compound; symmetry; case; theory; remark; result
GaCaC3(0 1 1); No. 47; -; DFT-r2SCAN; perhaps lowered by a distortion; E_surf 0.72 J m-2
Zr3PbCa2O9; No. 62; temperature: 300; DFT-r2SCAN; -; c-axis κ_lat at 300 K from first-principles Boltzmann transport (r²SCAN) 1.88 W/(m K)